r2SCAN gives Ir on Si's site in β-Si3N4 in P63/m (charge +1, atom: N with 2 Si at 1.74 to 1.76 Å and 1 Ir at 1.84 Å, 1.8 Å from the defect) a ground-state Bader charge of N of -1.64 e and a Δq_Bader(N) relative to the pristine bulk of 0.67 e.